Simulation summary

C4H9P7 in P21/m, on the lattice of C4H9As7
functional: r²SCAN+D3(BJ)
remark: doubtful: the result may have an error that comes from the set-up or the analysis
average distance from the P site to the atoms in its nearest-neighbour shell: 2.115 Å

C$_{4}$H$_{6}$P$_{10}$ in #14
functional: r²SCAN+D3(BJ)
average distance from the P site to the atoms in its nearest-neighbour shell: 1.724 Å